| formula | system | method | remark | result |
|---|---|---|---|---|
| Pca2₁ HfO2 with 3.12% Nb on cation sites and 1.56% N on anion sites | cell and ions relaxed to zero stress, single Hf31NbO63N SQS cell | DFT-PBEsol | not checked against measurements | cell length a 5.228 angstrom; b lattice parameter 5.013 angstrom; c-axis length 5.041 angstrom |
| PbTiO3 perovskite | (001)-oriented film under -2% biaxial strain, space group P4mm, pseudocubic setting with a ≤ b | DFT-PBEsol | not checked against measurements | a-axis length 3.911 angstrom; b-axis lattice constant 3.911 angstrom; cell length c 4.112 angstrom; formula unit volume Vfu 62.90 Å^3; average cation–anion–cation bond angle between linked octahedra 168.0 ° |
| polar orthorhombic (Pca21) Hf0.5Zr0.5O2 with Al on 6.25% of the cation sites and compensating vacancies on 1.56% of the O sites | (111) film at +1% biaxial strain, one quasi-random Hf15Zr15Al2O63 cell | DFT-PBEsol | not checked against measurements | cell length a 5.258 angstrom; b lattice parameter 5.027 angstrom; c-axis length 5.052 angstrom |
| polar orthorhombic (Pca21) Hf0.5Zr0.5O2 with uncompensated vacancies on 3.12% of the O sites | (111) film at 0% biaxial strain, one quasi-random Hf16Zr16O62 cell | DFT-PBEsol | not checked against measurements | cell length a 5.239 angstrom; b lattice parameter 5.040 angstrom; c-axis length 5.034 angstrom |